monoclinic zirconium oxide [P21/c], Cl(O)–Ta(Zr), charge -1, spin 1/2, on the O site with 3 Zr at a mean 2.09 Å, about C1 symmetry, nucleus: O with 3 Zr at 2.04 to 2.15 Å, 3.44 Å from the atom with the most spin by r2SCAN on HSE06 geometries (remark: this charge is never the stable one; the sign means little, as η is near 1) → ¹⁷O CQ -0.47 MHz